First-principles data

Within optB86b-vdW on r2SCAN geometries, copper diffusion via vacancies in tetragonal Ru2Al3 (space group I4/mmm) (at an Al lattice site with a paired Al vacancy, rich limits bounded by the pure elements or by spontaneously forming vacancies, no competing compounds included) (remark: the same calculation in r2SCAN missed its lab check; an upper bound; diffusion in real samples may be far faster) is found to have an activation energy of diffusion with equilibrium vacancies, Ru-rich of 2.66 eV and an activation energy of diffusion with equilibrium vacancies, Al-rich of 3.77 eV.

Nb migration by the vacancy mechanism in ScAl (space group Pm-3m) (on Al's site, paired with a vacancy of Al, rich limits set by the pure elements or spontaneous vacancies, ignoring other compounds) was studied in PBEsol on r2SCAN geometries (remark: the same calculation in r2SCAN missed its lab check; the whole cell distorts, so it may depend on the cell's size; an upper bound; diffusion in real samples may be far faster), where its activation energy of diffusion with equilibrium vacancies, Sc-rich equals 3.48 eV and its activation energy of diffusion with equilibrium vacancies, Al-rich equals 4.41 eV.